Calculated properties

rhombohedral AsBi$_3$S$_6$ in No. 160; r²SCAN+D3(BJ); mean electron effective mass 0.33 electron masses
tetragonal ordered ZnS$_{0.5}$Se$_{0.25}$Te$_{0.25}$ in No. 121; vdW-DF3-opt2; mean electron effective mass 0.12 electron masses
Cs4Si2As3P in Cm; r²SCAN+D4; mean electron effective mass 0.60 electron masses
monoclinic Cl$_2$I$_4$K$_2$Ti in No. 12; HLE16 (remark: doubtful); mean electron effective mass 2.83 electron masses
tetragonal Ca$_2$F$_6$Mg in No. 139; OFR2; mean electron effective mass 0.60 electron masses
rhombohedral Ba$_3$La$_4$O$_9$ in No. 148; PBEsol; mean electron effective mass 0.46 electron masses
orthorhombic In$_2$SSe$_2$ in No. 44; PBEsol+D4; mean electron effective mass 0.10 electron masses
monoclinic Br$_2$GeI$_4$In$_2$Pb in No. 8; r²SCAN+rVV10; mean electron effective mass 0.60 electron masses